CdBi₂S₄ (space group R-3m, no. 166), -1.5% uniaxial strain along [1-100] by PBEsol+D3(BJ) → orientationally averaged effective hole mass (harmonic average) 0.348 m_e, ΔE vs. the undeformed cell 1.230 meV atom⁻¹, σ_uniaxial (tensile > 0) -1.145 GPa
BaAl4O7 (space group C2/c), +3.6% uniaxial strain along [001] by GGA-PBEsol (remark: doubtful) → orientationally averaged effective hole mass (harmonic average) 1.996 m_e
SrZrP2O8 (space group P-3m1) by LAK → orientationally averaged effective hole mass (harmonic average) 2.248 m_e
NaLiMgZrSe4 (space group P2/m), -1% uniaxial strain along [100] by SCAN → orientationally averaged effective hole mass (harmonic average) 0.477 m_e
CuGaSi₂O₆ (space group R3, no. 146), +2% biaxial strain in the (0001) plane, other dimensions held by LDA (remark: doubtful) → orientationally averaged effective hole mass (harmonic average) 3.818 m_e
BaAl2Ti2O8 (space group P-3) by GGA-PBEsol → orientationally averaged effective hole mass (harmonic average) 3.963 m_e, Hill-averaged shear modulus GH 27.87 GPa, modulus of elasticity (Hill average) 74.61 GPa, elastic constant C11 129.4 GPa, elastic constant C12 64.70 GPa
K₂InYI₆ (space group R3, no. 146) by r²SCAN → orientationally averaged effective hole mass (harmonic average) 1.166 m_e
chalcopyrite CuBSe2 (space group I-42d), at 12 GPa by SCAN → orientationally averaged effective hole mass (harmonic average) 0.377 m_e